r2SCAN + SOC gives CsBa2LaBr8 in #47 a valence spin splitting of 0.00 meV, a valence spin splitting coefficient α of 0.00 eV Å, a conduction spin splitting of 0.00 meV and a conduction spin splitting coefficient α of 0.00 eV Å.
r2SCAN gives V2WP3 in #26 a plasma frequency of 2.03 eV, a rms Fermi velocity of 2.25 ×10⁵ m/s, a resistivity times mean free path of 29.2 ×10⁻¹⁶ Ω m², a lowest plasma frequency of 1.49 eV, a highest plasma frequency of 2.29 eV and a resistivity times mean free path along best axis of 22.5 ×10⁻¹⁶ Ω m².
r2SCAN predicts that Sr3Ta2O7 in I4/mmm has a mean Bader basin volume (Sr) of 16.8 Å³, a mean Bader basin volume (Ta) of 9.8 Å³ and a mean Bader basin volume (O) of 13.9 Å³.
r2SCAN gives LiAuSe in #70 a mean electron effective mass of 0.27 m_e.